Simulation summary

trigonal Ba2 Co1 O2 S2 Zn1 (P3m1) / optB88-vdW / net magnetic moment μ: 0.38 Bohr magnetons per atom
RuCu4Ag4 (I4/mmm) / r2SCAN+rVV10 / net magnetic moment μ: 0.17 Bohr magnetons per atom
trigonal Al2 La3 O9 Ti1 (P-3m1) / r2SCAN / net magnetic moment μ: 0.07 Bohr magnetons per atom
ScCoC (P42/mmc), spins alternating (001) planes / LDA (remark: doubtful) / net magnetic moment μ: 0.00 Bohr magnetons per atom
tetragonal Fe1 Pt5 Zn4 (P4/mmm) / HSE06 / net magnetic moment μ: 0.40 Bohr magnetons per atom
Fe3Co4Ge2 (P-3m1) / PBEsol / net magnetic moment μ: 1.39 Bohr magnetons per atom
orthorhombic Au2 Fe1 In1 (Pmmm), under uniaxial strain of +1.5% in the [100] direction / HSE06 / net magnetic moment μ: 0.00 Bohr magnetons per atom
ZnIrF6 (P-31c) / HSE06 / net magnetic moment μ: 0.12 Bohr magnetons per atom
tetragonal Mn2 Pd5 Sb1 (I4/mmm) / r2SCAN (remark: not the ground state) / net magnetic moment μ: 1.13 Bohr magnetons per atom
Fe3N2 (R-3c), spins 120° order / HSE06 / net magnetic moment μ: 0.00 Bohr magnetons per atom
cubic Cr1 Cu1 Pt6 (Fm-3m) / r2SCAN / net magnetic moment μ: 0.37 Bohr magnetons per atom
VSn2Se6 (C2/m), +1% uniaxial strain along [010] / rev-vdW-DF2 / net magnetic moment μ: 0.08 Bohr magnetons per atom
tetragonal Br5 Cl1 Cr1 Cs2 (I4mm) / LAK / net magnetic moment μ: 0.22 Bohr magnetons per atom
orthorhombic Au2 In1 Sm2 (Cmmm) / PBEsol / net magnetic moment μ: 2.35 Bohr magnetons per atom
rhombohedral Co5 Cu3 (R-3m), +2.25% biaxial (0001) strain at constant perpendicular cell length / BEEF-vdW / net magnetic moment μ: 1.03 Bohr magnetons per atom
monoclinic Cr1 P1 S2 (C2/m) / r2SCAN / net magnetic moment μ: 0.00 Bohr magnetons per atom